{"compound": "K4Ta3NbO12", "space_group": "Im-3m", "system": "neutral O vacancy (next to 1 Nb and 1 Ta), 40-atom cell", "method": "SCAN+rVV10", "remark": "doubtful: the moment doesn't fit the electron count, so bands are partly filled on this k-mesh", "calculated widest gap in the density of states around EF [eV]": 1.491, "calculated E_gap (HOMO-LUMO) [eV]": 0.000}
{"compound": "Cs2Cu2ZrTe4", "space_group": "C222", "system": "Sc substituting for Zr, 1 in 4", "method": "PBEsol", "calculated widest gap in the density of states around EF [eV]": 1.180, "calculated E_gap (HOMO-LUMO) [eV]": 0.000}